* TaMoTe<sub>4</sub> in Pmn2<sub>1</sub>: MACE-MPA-0 (machine-learned potential) (remark: doubtful: it includes the strain energy of another functional's geometry) formation energy from the elements -0.34 eV per atom
* PbSnPo<sub>2</sub> in R-3m: r²SCAN+SOC (remark: doubtful: it includes the strain energy of another functional's geometry) formation energy from the elements -0.13 eV per atom
* Mg<sub>2</sub>La<sub>3</sub>Ag in P4/mmm: HSE06 (remark: doubtful: it includes the strain energy of another functional's geometry) formation energy from the elements -0.20 eV per atom
* TiRu4SiGe2 in Pmmm: r²SCAN formation energy from the elements -0.53 eV per atom
* Pd7Cu4Ga in P-3m1: PBEsol formation energy from the elements -0.21 eV per atom
* LuNiPb in P-62m: MS-PBEl (remark: doubtful: it includes the strain energy of another functional's geometry) formation energy from the elements -0.44 eV per atom
* Sc2Sb2S3Te3 in Pm: PET-OMAD-S+D3(BJ) (machine-learned potential) formation energy from the elements -0.89 eV per atom
* Ti<sub>4</sub>Ir<sub>2</sub>Co in R-3m: PBEsol formation energy from the elements -0.59 eV per atom
* rock-salt chromium(III) nitride: LDA (remark: not the ground state; doubtful: it includes the strain energy of another functional's geometry) formation energy from the elements -0.50 eV per atom; vs experimental value: formation enthalpy -28.2 kcal/mol (rock salt (B1), 298 K)
* Ag<sub>4</sub>Hg<sub>2</sub>Sn<sub>2</sub>Se<sub>3</sub>S<sub>5</sub> in P1: SevenNet-0 (machine-learned potential) formation energy from the elements -0.25 eV per atom
* YLuW<sub>2</sub>N<sub>6</sub> in C2/c: SevenNet-l3i5 (machine-learned potential) formation energy from the elements -1.05 eV per atom
* Sr<sub>9</sub>Sn<sub>3</sub>O<sub>2</sub> in P-3m1: MACE-MPA-0 (machine-learned potential) formation energy from the elements -1.21 eV per atom
* BiSb<sub>2</sub>GaSe<sub>6</sub> in Cm, two-dimensional structure, 1-layer slab: BEEF-vdW (remark: doubtful: it includes the strain energy of another functional's geometry) formation energy from the elements -0.30 eV per atom
* VMoTaO<sub>6</sub> in P-42<sub>1</sub>m: HSE06 (remark: doubtful: it includes the strain energy of another functional's geometry) formation energy from the elements -2.42 eV per atom
* TaNb2Mo3 in Amm2: MS-B86bl (remark: doubtful: it includes the strain energy of another functional's geometry) formation energy from the elements -0.10 eV per atom
* CaAgGe<sub>2</sub> in Pnma: r²SCAN formation energy from the elements -0.39 eV per atom